monoclinic HfO2 (P21/c), (001) surface, 5.2 Å film by HSE03 (remark: doubtful: the cells may differ in a second way, such as a distortion that only some of them made, so their differences needn't come from the stated change) → calculated VBM–CBM gap 5.6 eV [observed: bulk HfO2 (monoclinic, P21/c): band gap 5.7 eV]
tetragonal PbSbO2Br (I4mm) by RPBE → E_f -1.0 eV per atom
TiCoNiAl (P4mm), W substituting for Ti, 12.5% W by DFT (PBE) (remark: doubtful) → unit cell dimension c 6.313 Å
hexagonal MgIn2TiN4 (P-6m2), Ge dopant on an In site, 1 out of 8 by DFT (PBEsol) → calculated largest gap near E_F 0.389 eV, calculated HOMO-LUMO energy gap ΔE_HL 0.000 eV
Cd2NF (R-3m) by DFT (LDA) → average volume per atom 14 Å3/atom
trigonal CdZnS2 (P3m1), (11-20)-oriented surface, thickness t = 5.9 Å by DFT (PBEsol) → CBM depth below vacuum 3.9 eV
orthorhombic ScPb2TaO6 (Amm2), In dopant on a Pb site, 1 out of 6 by DFT (PBE) → substitution energy E_sub 1.1 eV
TiTa2NbC4 (P2/m) by DFT (PBE) → N(E) within ~0.4 eV of E_F 0.325 states/eV per atom, Hill-averaged shear modulus G_H 210.9 GPa, Young's modulus (Voigt–Reuss–Hill average) 512.0 GPa, Poisson's ratio ν_H in the Hill approximation 0.214
orthorhombic Ta2NbWMo2 (Cmm2), Hf dopant on a Nb site, 1 out of 4 by DFT (r2SCAN) → N(E) within ~0.4 eV of E_F 0.730 states/eV per atom
monoclinic HfSSe (C2/m), sheet, 2 layers thick by r2SCAN+rVV10 → calculated smallest valence-to-conduction band gap at the same k-point 1.034 eV
tetragonal Al2SbAs (P-4m2), Ge dopant on an Al site, 1 out of 16 by SCAN (remark: doubtful: it includes the strain energy of another functional's geometry) → substitution energy E_sub 1.6 eV
ZrSnTi2Se8, sheet by DFT (PBE) → work function 5.5 eV
rhombohedral HfZr5N8 (R-3m) by DFT (LDA) (remark: doubtful: it includes the strain energy of another functional's geometry) → ΔE_mix vs. Fd-3m Hf3N4 and Fd-3m Zr3N4 -2.603 meV atom⁻¹
Ga4Se3S, Cd dopant on a Ga site (site 4 of 4) in a sheet, 1 out of 16 by DFT (PBEsol) → cell parameter a 3.746 Å, b-axis lattice constant 6.491 Å, geometric thickness (center to center of the outermost atoms) 4.863 Å, mean distance between the dopant and its 4 nearest neighbours 2.597 Å, change in the in-plane area per atom 1.875 %
triclinic Mg4Sn2SiGeN8 (P1) by SevenNet-0 (machine-learned potential) → S-wave velocity of the polycrystalline material 3.964 km/s, θ_D from the mean sound velocity 561.3 K
cubic Co3RhAl4 (Im-3m) by DFT (PBE) → N(E) within ~0.4 eV of E_F 0.421 states/eV per atom